Simulation summary

LaPtSi3 in I4mm by r²SCAN -> bare intraband plasma frequency ħω_p 4.52 eV, minimum unscreened plasma energy over polarizations 2.84 eV, lowest-energy plasmon 16.12 eV, total solar absorptance of an opaque surface 45 %, visible light transmittance of a 10 nm film 20 %, energy width ΔE of the hyperbolic window 0.00 eV
PdCu₄Ag in Cmmm by r²SCAN -> Pd 4d electron count per atom (filled states) 9.5, occupied Pd 4d band center relative to the Fermi level -2.76 eV, Cu 3d electron count per atom (filled states) 9.8, occupied Cu 3d band center relative to the Fermi level -2.67 eV, Ag 4d electron count per atom (filled states) 9.8, occupied Ag 4d band center relative to the Fermi level -5.07 eV
Ti₃Cu₄ in I4/mmm by r²SCAN -> volume scaling exponent of the magnetic moment 1.34, B 148 GPa
In₂Ta₃Se₆ in R32 by r²SCAN -> DOS at E_F with SOC 0.29 per eV per atom
In3MoO7 in P21 by r2SCAN+U -> zz component of the Mo electric-field-gradient tensor in its principal axis system 8.27 ×10²¹ V/m², Mo quadrupolar asymmetry parameter η_Q 0.73, modulus of the molybdenum nuclear quadrupole coupling e²Qq/h 4.40 MHz, highest zero-field quadrupole resonance frequency of the Mo nuclei 1.22 MHz
Na3TiF8 in Cmcm by r²SCAN -> ⟨V_Bader⟩(Na) 8.6 Å3, ⟨V_Bader⟩(Ti) 6.4 Å3, ⟨V_Bader⟩(F) 15.9 Å3
NbCu2 in P6/mmm by r²SCAN -> ⟨V_Bader⟩(Nb) 14.1 Å3, ⟨V_Bader⟩(Cu) 13.2 Å3
Ca3SbAs in Cmce by r2SCAN+rVV10 -> m*_h,a 0.26 m_0, b-axis hole mass m_h,b 1.2 m_0, m*_h,∥c 2.4 m_0